crystal & symmetry & method & result \\
\hline
Cu2Ge2La & I4/mmm, #139 & r2SCAN meta-GGA & crystal density 7.55 g/cm^3; energy above the convex hull of competing phases -58 meV atom⁻¹; cohesive energy 4.50 eV per atom; density of states at the Fermi energy 0.29 per eV per atom \\
CsGaO2 & I-42d, #122 & r2SCAN meta-GGA & volume per atom 17.8 Å³/atom \\